Calculated properties

## α-cristobalite SiO₂(101) with 4.9 Q³ silanols/nm², Mo atom (in C10H26MoN3O; bonded to 3 N and O, and to O of the surface) of the adsorbed product of the step O-Mo(NtBu)2(NMe2)* + H2O → O-Mo(NtBu)(NHtBu)(NMe2)(OH)* (earlier: Mo(NtBu)2(NMe2)2 binds at O-H and loses NMe2 as HNMe2), coverage 0.61 × 10¹⁴ cm⁻²
HSE06 ΔSCF on r2SCAN+rVV10 geometries results
remark: not checked against measurements; the product may have lower forms; less sure for a transition metal in a compound
core-level Mo 3d5/2 binding-energy shift (relative to Mo bonded to 4 N in gaseous Mo(NtBu)2(NMe2)2): 1.79 eV